Q: What does r2SCAN give for thallium molybdenum oxide (Tl₄MoO₅) (R3c)?
A: The net magnetic moment is 0.00 μB/atom.

Q: What does r2SCAN give for FeIr3 (Pmm2)?
A: The formation energy is -0.08 eV/atom.

Q: What does r2SCAN+U give for potassium chromium oxide (K₃Cr₄O₁₂) (R3)?
A: The volume is 15.8 Å³/atom.

Task: estimate the r2SCAN+U result for cesium iron fluoride (Cs₃FeF₆) (Fm3̄m).
Answer: net magnetic moment 0.00 μB/atom

Q: What does r2SCAN give for B2 H1 Ta1 W5 (Amm2)?
A: The volume is 12.2 Å³/atom.

Q: What does r2SCAN give for magnesium hafnium tantalum sulfide (Mg₃Hf₂Ta₂S₈) (P1)?
A: The net magnetic moment is 0.00 μB/atom.

Q: What does r2SCAN+rVV10 give for KI (Pm-3m)?
A: The formation energy is -1.65 eV/atom.
In the lab, KI (Fm-3m) shows a formation enthalpy of -327.9 kJ/mol (298 K).

Q: What does r2SCAN give for K2PtH2 (I4/mmm)?
A: The volume is 20.4 Å³/atom.

Q: What does r2SCAN+U give for beryllium manganese aluminum oxide (BeMnAlO₄) (P2₁/c)?
A: The formation energy is -2.81 eV/atom.

Q: What does r2SCAN give for ScPtZn intermetallic (Cmcm)?
A: The density is 9.88 g/cm³, the cohesive energy is 4.74 eV/atom and the states at Fermi level is 0.44 per eV per atom.

Q: What does r2SCAN give for B3 Li1 N6 Sr4 (Im3̄m)?
A: The density is 3.81 g/cm³, the energy above competing phases is -45 meV/atom and the cohesive energy is 5.28 eV/atom.
In experiments on B3 Li1 N6 Sr4 (Im-3m), the density is 3.797 g/cm³ (cubic, X-ray density).

Q: What does HSE06, on r2SCAN+rVV10's cells give for RbNaS (P4/nmm)?
A: The HSE06 gap's slope with pressure is 160.3 meV per GPa.